La in place of Ti in the a-HfO2 stack between TiN(001) electrodes, with an added 5.2 O/nm², 1.2 Å from the outermost electrode layer at interface 1, site with 5 N + 1 O nearest neighbours, areal density 8.6×10¹³ cm⁻²
functional: HSE
remark: one site in one model; includes a wider rearrangement of the stack; a hybrid's energy for a metal is a doubtful reference; not checked against measurements
formation energy E_form at the metal electrode's Fermi level (chemical potentials from dhcp La and hcp Ti): -0.02 eV

Al_Hf defect in an a-HfO2/a-SiO2 stack between TiN(001) electrodes with 1.7 surplus O/nm², 9.3 Å from the electrode's outer plane at interface 1 (with the amorphous HfO2) and 2.9 Å from the boundary between the oxides, in the amorphous HfO2, at a site bonded to 7 O, 8.6×10¹³ per cm²
functional: HSE
remark: one site in one model; includes a wider rearrangement of the stack; a hybrid's energy for a metal is a doubtful reference; not checked against measurements
ΔH_f at the electrode Fermi level vs. fcc Al and hcp Hf: 0.43 eV